First-principles data

We ran r2SCAN on an O atom (bonded to 2 In and 2 Zn; 3.15 Å from the defect) at an O vacancy holding two H (charge +2; as one H on metal and a hydroxyl; the missing O was bonded to 1 In, 1 Ga and 1 Zn; nearest metals Zn at 1.9 Å, Ga at 2.0 Å, In at 2.5 Å, Ga at 2.7 Å and Ga at 3.1 Å) in amorphous InGaZnO4 (remark: such values missed their lab check; a learned potential made the glass) and found that its nuclear quadrupole coupling constant C_Q of ¹⁷O is 1.71 MHz and its asymmetry parameter η of the electric field gradient tensor is 0.76.